Q: What does r2SCAN meta-GGA give for Al4Si3GeP4 (Cm)?
A: The mean distance from Si to its 4 nearest neighbours is 2.381 Å and the mean distance from Ge to its 4 nearest neighbours is 2.384 Å.

Q: What does r2SCAN meta-GGA give for Sn2Si3Ge3 (Cm)?
A: The mean distance from Si to its 4 nearest neighbours is 2.482 Å and the mean distance from Ge to its 4 nearest neighbours is 2.490 Å.

Task: estimate the r2SCAN meta-GGA result for Sn2SiGe5 (Cm).
Answer: mean distance from Si to its 4 nearest neighbours 2.436 Å and mean distance from Ge to its 4 nearest neighbours 2.530 Å

Q: What does HSE06 hybrid DFT give for La2Ti2SiO9 (C2/m)?
A: The mean distance from Si to its 4 nearest neighbours is 1.625 Å.

Q: What does HSE06 hybrid DFT give for In2SiGeO7 (P2_1)?
A: The mean distance from Si to its 4 nearest neighbours is 1.630 Å and the mean distance from Ge to its 4 nearest neighbours is 1.735 Å.

Q: What does r2SCAN meta-GGA give for Ba2SiS4 (P2_1/m)?
A: The mean distance from Si to its 4 nearest neighbours is 2.126 Å.

Task: estimate the r2SCAN meta-GGA result for Y4Si3GeO14 (Pm).
Answer: mean distance from Si to its 4 nearest neighbours 1.629 Å and mean distance from Ge to its 4 nearest neighbours 1.746 Å

Task: estimate the r2SCAN meta-GGA result for SiGeO4 (P1).
Answer: mean distance from Si to its 4 nearest neighbours 1.620 Å

Task: estimate the r2SCAN meta-GGA result for HfSnSiGeO7 (P1).
Answer: mean distance from Si to its 4 nearest neighbours 1.637 Å

Q: What does DFT (PBEsol) give for BaGa2SiIn (Fmm2)?
A: The mean distance from Si to its 4 nearest neighbours is 2.608 Å.